Simulation summary

1. 180-degree domain wall lying in (110) in ferroelectric Pca21 ZrO₂, a twin that exchanges a and b, by the operation (b,a,-c): DFT-PBEsol (remark: not checked against measurements) domain-wall energy 466.6 mJ/m², domain-wall migration barrier for a one-step shift of the whole wall, with O staying in its cation tetrahedron 38.2 mJ/m², polarisation jump ΔP across the wall, oxygen not leaving its cation tetrahedron 108.8 μC cm⁻²